Computed values

RbLaO2 [P63/mmc] by DFT (r2SCAN) → electron mass (in the ab plane) 0.87 m_e, electron mass (along c) 0.73 m_e
Ba3Fe2O6 [I4/mmm] by r2SCAN+U → electron mass (in the ab plane) 1.0 m_e, electron mass (along c) 1.8 m_e
CeBr2Cl [No. 11] by r2SCAN+U → electron mass (along b) 29 m_e
BaCa2WN4 [No. 61] by DFT (r2SCAN) → electron mass (along a) 0.99 m_e, electron mass (along c) 2.0 m_e, electron mass (along b) 8.9 m_e
2Ha-TaSe2 by r2SCAN+rVV10 → electron mass (in the ab plane) 0.90 m_e, electron mass (along c) 6.1 m_e
TlPaTeO6 [No. 163] by DFT (r2SCAN) → electron mass (in the ab plane) 28 m_e, electron mass (along c) 17 m_e
Ba2GaGeP [P21/m] by r2SCAN+rVV10 → electron mass (along b) 0.31 m_e, electron mass (at 10° from [101]) 0.40 m_e, electron mass (at 4° from [10−1]) 1.7 m_e
NaIO3 [No. 62] by DFT (r2SCAN) → electron mass (along b) 0.83 m_e, electron mass (along a) 1.6 m_e, electron mass (along c) 2.5 m_e
BaGeF6 [No. 166] by DFT (r2SCAN) → electron mass (in the ab plane) 0.59 m_e, electron mass (along c) 0.60 m_e
PH4At [No. 129] by r2SCAN+rVV10 → electron mass (in the ab plane) 0.39 m_e, electron mass (along c) 0.50 m_e
C13H9NO2 [No. 4] by r2SCAN+rVV10 → electron mass (along b) 3.8 m_e, electron mass (at 3° from the normal to the bc plane) 14 m_e, electron mass (at 3° from c) 45 m_e
Cs2TlUCl8 [No. 10] by r2SCAN+U → electron mass (along a) 33 m_e, electron mass (along b) 36 m_e
SrAl2S4 [No. 70] by DFT (r2SCAN) → electron mass (along a) 0.49 m_e, electron mass (along b) 0.79 m_e, electron mass (along c) 1.7 m_e
AgNiRhF6 [No. 102] by r2SCAN+U → electron mass (in the ab plane) 13 m_e, electron mass (along c) 19 m_e
trigonal GeSb2Te4 by r2SCAN+rVV10 → electron mass (in the ab plane) 0.11 m_e, electron mass (along c) 0.42 m_e
Cs2Te2O5 [No. 61] by DFT (r2SCAN) → electron mass (along b) 0.48 m_e, electron mass (along c) 0.49 m_e, electron mass (along a) 2.8 m_e
C3N3Cl3 [No. 15] by r2SCAN+rVV10 → electron mass (along b) 1.7 m_e, electron mass (at 8° from c) 3.0 m_e, electron mass (at 8° from the normal to the bc plane) 12 m_e
Rb2CaI2Br2 [No. 139] by r2SCAN+rVV10 → electron mass (in the ab plane) 0.36 m_e, electron mass (along c) 0.42 m_e
V3O2F5 [No. 71] by r2SCAN+U → electron mass (along b) 0.69 m_e, electron mass (along a) 2.8 m_e
SrCuSF [No. 129] by DFT (r2SCAN) → electron mass (in the ab plane) 0.34 m_e, electron mass (along c) 0.48 m_e
Cs3Br3F [No. 12] by r2SCAN+rVV10 → electron mass (along c) 7.7 m_e
Ba5CrN5 [C2/m] by r2SCAN+rVV10 → electron mass (at 31° from the normal to the ab plane) 1.1 m_e, electron mass (at 31° from a) 1.6 m_e, electron mass (along b) 2.1 m_e
C5H3N3O5 [Pna21] by r2SCAN+rVV10 → electron mass (along c) 2.0 m_e, electron mass (along b) 21 m_e
CsNiNbO2F4 [No. 5] by r2SCAN+U → electron mass (normal to the bc plane) 0.70 m_e, electron mass (along b) 17 m_e, electron mass (along c) 36 m_e
MgMnTi(PO4)3 [No. 9] by r2SCAN+U → electron mass (at 3° from the normal to the bc plane) 0.96 m_e, electron mass (at 3° from c) 6.3 m_e, electron mass (along b) 8.4 m_e
CoRhTiSe4 [Cm] by DFT (r2SCAN) → electron mass (at 9° from the normal to the ab plane) 0.35 m_e, electron mass (along b) 0.46 m_e, electron mass (at 9° from a) 1.9 m_e
C28H26Cu2N6S4 [No. 2] by r2SCAN+rVV10 → electron mass (at 6° from [1−10]) 7.0 m_e, electron mass (along [110]) 13 m_e
Tb2NiMnO6 [No. 14] by r2SCAN+U → electron mass (along b) 1.9 m_e, electron mass (normal to the ab plane) 2.0 m_e, electron mass (along a) 3.9 m_e
Ca3MgO4 [No. 65] by DFT (r2SCAN) → electron mass (along b) 0.53 m_e, electron mass (along c) 0.73 m_e, electron mass (along a) 0.80 m_e
Y3CoO6 [No. 36] by r2SCAN+U → electron mass (along c) 28 m_e
CsCrVCl6 [No. 149] by r2SCAN+U+rVV10 → electron mass (in the ab plane) 21 m_e, electron mass (along c) 20 m_e
GaCrF3 [No. 2] by r2SCAN+U+rVV10 → electron mass (at 3° from [110]) 0.20 m_e, electron mass (at 5° from [011]) 6.0 m_e, electron mass (at 20° from [1−11]) 13 m_e